formula; space group; system; functional; remark; result
TaCs3S4; I-43m; same cell size and shape as Tl3TaS4; GGA-PBEsol; -; static dielectric constant 7.2
GaBP2; P3m1; uniaxial [1-100] strain of +2%; GGA-PBEsol; -; "strain energy 3.760 meV/atom; uniaxial normal stress (compression negative) 3.864 GPa"
TiVSi2C4; P3m1; same cell size and shape as WTiSi2C4; r²SCAN; without LO-TO splitting; highest phonon wavenumber at q = 0 (without LO–TO splitting) 803 cm^-1
ScYN2; Pmmn; biaxial ε∥ = +0.75%, (001) plane; PET-OMat-S+D3(BJ) (machine-learned potential); -; lowest q = 0 optical phonon frequency ν_opt (minus sign if imaginary) 102.1 cm^-1
LuScNb2O8; I-4m2; -; MACE-MPA-0 (machine-learned potential); without LO-TO splitting; highest phonon wavenumber at q = 0 (without LO–TO splitting) 895 cm^-1
Ti4C2SbP; P-6m2; -; SCAN; -; E_f -0.98 eV/atom
Au3PdHf2; P4mm; -; PET-OMat-S (machine-learned potential); -; maximum phonon frequency at Γ (simulation cell) 162.8 cm^-1
Ni2FeMn3; P4/mmm; biaxial ε∥ = -3%, (110) plane; r²SCAN; -; "a 2.884 angstrom; cell parameter along the c axis 8.483 angstrom; ρ_calc 7.968 g/cm³; mean distance to the closest neighbouring atom 2.428 angstrom; d_min(Ni–first shell) 2.418 angstrom; longest Ni–neighbour distance in the first coordination sphere 2.884 angstrom"
ordered Hg0.5Cd0.5S0.5Te0.5; R3m; -; r²SCAN; -; E_f -0.38 eV/atom
BiSc2KO6; R3; at a pressure of 8 GPa; vdW-DF-cx; -; computed Eg 0.80 eV
LiO8; Cm; at 1.5 GPa; rev-vdW-DF2; -; average volume per atom 10.2 Å³/atom
V2MoMn; F-43m; -; MS2; -; "electronic DOS in a window of about ±0.2 eV centered on the Fermi energy 0.658 states/eV per atom; ⟨vF⟩ 4.449 10⁵ m/s"